Q: What does GGA-PBEsol give for InCuBeSe₃ in Cm, No. 8?
A: The B_0 is 67 GPa.

Q: What does PET-OMat-S+D3(BJ) (machine-learned potential) give for Rb₂SeCl₄Br₂ in I4/mmm, No. 139?
A: The B_0 is 14 GPa.

Task: estimate the HSE06 result for Pd₇Co in Fm3̄m, No. 225.
Answer: B_0 168 GPa

Task: estimate the LDA result for BiLiTe₂ in R3̄m, No. 166.
Answer: B_0 38 GPa

Task: estimate the PET-OMAD-S+D3(BJ) (machine-learned potential) result for Mg₃Sb₂O₈ in R3̄m, No. 166.
Answer: B_0 127 GPa

Q: What does PET-OMat-S (machine-learned potential) give for Al₃PdIr₂ in P4/mmm, No. 123?
A: The B_0 is 191 GPa.

Task: estimate the GGA-PBEsol result for Zn₄SSeTe₂ in P3m1, No. 156.
Answer: B_0 58 GPa

Task: estimate the GGA-PBEsol result for Hg₂CdMgS₄ in P3m1, No. 156.
Answer: B_0 59 GPa

Task: estimate the GGA-PBEsol result for TaYN₂O in Pmc2₁, No. 26.
Answer: B_0 173 GPa

Q: What does GGA-PBEsol give for In₂LiPtTi₂ in P6̄m2, No. 187?
A: The B_0 is 115 GPa.

Q: What does PET-OMat-S (machine-learned potential) give for KRbSe in F4̄3m, No. 216?
A: The B_0 is 14 GPa.

Q: What does MACE-MPA-0 (machine-learned potential) give for ZnCo₂TiGe₂ in P3̄m1, No. 164?
A: The B_0 is 144 GPa.

Task: estimate the MACE-MPA-0 (machine-learned potential) result for SrCuN in P42/mmc.
Answer: B_0 78 GPa

Q: What does MACE-MPA-0+D3(BJ) (machine-learned potential) give for PbSrSb₂O₄Cl₂ in Amm2, No. 38?
A: The B_0 is 53 GPa.

Q: What does GGA-PBEsol give for Bi₂RbKS₄ in C2, No. 5?
A: The B_0 is 17 GPa.

Q: What does SOGGA give for Pd3Cu in P63/mmc?
A: The B_0 is 202 GPa.